Calculated properties

formula & space group & case & method & remark & result \\
\hline
tetragonal BaAg$_2$BiAs & P4/nmm & - & HSE03 & - & density of states N(E) averaged over approximately E$_F$ ± 0.4 eV 0.225 states/eV per atom \\
Ti4MoCo3 & P4/mmm & Hf substituting for Ti (next to 4 Co, 4 Mo and 6 Ti), 1 in 16 & AM05 & - & density of states N(E) averaged over approximately E$_F$ ± 0.4 eV 1.037 states/eV per atom \\
tetragonal Ba$_2$Au$_7$Bi & P-4m2 & - & r²SCAN+rVV10 & - & density of states N(E) averaged over approximately E$_F$ ± 0.4 eV 0.312 states/eV per atom \\
monoclinic In$_6$AlP$_3$As$_4$ & Cm & As-site Si (Si$_{As}$) (site 4 of 4), 1 out of 12 & AM05 & - & density of states N(E) averaged over approximately E$_F$ ± 0.4 eV 0.431 states/eV per atom \\
La4Pt & I4/m & neutral Pt vacancy, 25-atom cell & HSEsol & - & density of states N(E) averaged over approximately E$_F$ ± 0.4 eV 1.092 states/eV per atom \\
BaCoTaO5 & C2/c & neutral Ba vacancy, 32-atom cell & DFT (PBEsol) & - & density of states N(E) averaged over approximately E$_F$ ± 0.4 eV 0.317 states/eV per atom; spin polarisation near the Fermi level -88.61 %; net spin magnetisation per cell 18 μ_B; largest atomic spin magnetic moment 2.835 μ_B \\
Au12AgIn3 & Amm2 & neutral Au vacancy (site 2 of 6), 32-atom cell & HSE12s & - & density of states N(E) averaged over approximately E$_F$ ± 0.4 eV 0.257 states/eV per atom \\
trigonal Ta$_3$Nb$_5$C$_4$ & P3m1 & - & mTASK & - & density of states N(E) averaged over approximately E$_F$ ± 0.4 eV 0.276 states/eV per atom \\
trigonal RhCu$_3$Al$_6$ & P3m1 & Al-site Sn (Sn$_{Al}$) (site 1 of 6), 1 out of 18 & DFT (r2SCAN) & - & density of states N(E) averaged over approximately E$_F$ ± 0.4 eV 0.199 states/eV per atom \\
hexagonal Mg$_3$Y$_3$CuSi$_2$ & P-62m & - & r²SCAN+SOC & - & density of states N(E) averaged over approximately E$_F$ ± 0.4 eV 0.328 states/eV per atom \\
monoclinic TaAu$_4$ & C2/m & Ta-site Cr (Cr$_{Ta}$), 1 out of 6 & AM05 & - & density of states N(E) averaged over approximately E$_F$ ± 0.4 eV 0.574 states/eV per atom; spin polarisation near the Fermi level 6.56 %; net spin magnetisation per cell 4.436 μ_B; largest atomic spin magnetic moment 3.886 μ_B \\
tetragonal MgSc$_3$Ni$_2$ & P4/mmm & Mg-site Ca (Ca$_{Mg}$), 25% Ca-doped & DFT (LDA) & - & density of states N(E) averaged over approximately E$_F$ ± 0.4 eV 0.883 states/eV per atom \\
trigonal Ti$_2$Mo$_2$SSe$_7$ & P3m1 & - & rev-vdW-DF2 & - & density of states N(E) averaged over approximately E$_F$ ± 0.4 eV 0.315 states/eV per atom \\
VNiP & P-62m & Cu substituting for Ni, 1 in 9 & hybrid DFT (HSE06) & doubtful: the average over energy may be far from the value at the Fermi level itself, and can even change the other way & density of states N(E) averaged over approximately E$_F$ ± 0.4 eV 0.373 states/eV per atom \\
rhombohedral Mg$_4$AuSn & R-3m & Mg-site Ga (Ga$_{Mg}$) (10-fold site), 1 out of 16 & DFT (LDA) & - & density of states N(E) averaged over approximately E$_F$ ± 0.4 eV 0.370 states/eV per atom \\
Nb6FeAs2 & P31m & - & DFT (PBEsol) & - & density of states N(E) averaged over approximately E$_F$ ± 0.4 eV 0.706 states/eV per atom \\
In2TeSe & R-3m & Cl substituting for Se, 1 in 7 & optB88-vdW & - & density of states N(E) averaged over approximately E$_F$ ± 0.4 eV 0.479 states/eV per atom \\
cubic Laves phase GdNi$_2$ & - & Gd-site Lu (Lu$_{Gd}$), 1 out of 8 & optB88-vdW+U & - & density of states N(E) averaged over approximately E$_F$ ± 0.4 eV 0.629 states/eV per atom; spin polarisation near the Fermi level 11.30 %; net spin magnetisation per cell 49.98 μ_B; largest atomic spin magnetic moment 6.946 μ_B \\
trigonal Au$_5$Ag$_6$In$_3$ & P3m1 & - & r²SCAN+SOC & - & density of states N(E) averaged over approximately E$_F$ ± 0.4 eV 0.283 states/eV per atom \\
hexagonal zirconium monoxide & P-62m & Zr-site Ru (Ru$_{Zr}$) (6-fold site), 1 out of 18 & r²SCAN+SOC & - & density of states N(E) averaged over approximately E$_F$ ± 0.4 eV 0.205 states/eV per atom \\
orthorhombic BaSrAu$_4$Al$_2$Sn$_2$ & Imma & - & SOGGA11 & doubtful & density of states N(E) averaged over approximately E$_F$ ± 0.4 eV 0.437 states/eV per atom \\
orthorhombic Ba$_2$Pt$_5$Au$_5$ & Pmmm & Au-site Ag (Ag$_{Au}$) (6-fold site), 1 out of 10 & DFT (r2SCAN) & - & density of states N(E) averaged over approximately E$_F$ ± 0.4 eV 0.410 states/eV per atom \\
trigonal Ti$_2$AgAl$_3$ & P3m1 & neutral Ti-on-Ag antisite defect (Ti$_{Ag}$), calculated in a cell of 24 atoms & AM05 & - & density of states N(E) averaged over approximately E$_F$ ± 0.4 eV 0.801 states/eV per atom \\
TiMo7 & P4/mmm & neutral Mo-on-Ti antisite, 32-atom cell & SG4 & - & density of states N(E) averaged over approximately E$_F$ ± 0.4 eV 0.536 states/eV per atom \\
ThPtAl & P31m & - & DFT (PBEsol) & - & density of states N(E) averaged over approximately E$_F$ ± 0.4 eV 0.526 states/eV per atom \\
Ca6Pd2Ge & P31m & - & DFT (r2SCAN) & - & density of states N(E) averaged over approximately E$_F$ ± 0.4 eV 0.553 states/eV per atom \\
Hf4Zr3C3N4 & Cm & B substituting for C (site 2 of 3), 1 in 9 & SOGGA11 & - & density of states N(E) averaged over approximately E$_F$ ± 0.4 eV 0.236 states/eV per atom \\
orthorhombic Y$_4$BiTe$_3$ & Cmmm & - & DFT (PBEsol) & - & density of states N(E) averaged over approximately E$_F$ ± 0.4 eV 0.497 states/eV per atom; VRH shear modulus G 29.28 GPa; aggregate Young's modulus Y (VRH) 76.59 GPa; highest Γ-point phonon frequency of the simulation cell 174.6 cm⁻¹; Poisson's ratio ν$_H$ in the Hill approximation 0.308; polycrystalline longitudinal sound velocity 3.920 km/s \\
hexagonal Y$_6$AlSb$_2$ & P-62m & neutral C interstitial defect (C$_{i}$), calculated in a cell of 27 atoms & hybrid DFT (HSE06) & - & density of states N(E) averaged over approximately E$_F$ ± 0.4 eV 0.849 states/eV per atom \\
tetragonal Ti$_5$Se$_4$ & I4/m & Se-site Te (Te$_{Se}$), 1 out of 12 & r²SCAN+SOC & - & density of states N(E) averaged over approximately E$_F$ ± 0.4 eV 0.752 states/eV per atom \\
tetragonal NbW$_3$Rh$_4$Ni$_8$ & I4/mmm & - & hybrid DFT (HSE06) & - & density of states N(E) averaged over approximately E$_F$ ± 0.4 eV 0.723 states/eV per atom; energy of mixing ΔE$_{mix}$ (reference states: WRhNi$_2$ and NbRhNi$_2$, both in space group P4/mmm) 4.816 meV/atom \\
trigonal Sc$_3$AgAl$_3$Ge$_2$ & P31m & - & AM05 & - & density of states N(E) averaged over approximately E$_F$ ± 0.4 eV 0.503 states/eV per atom \\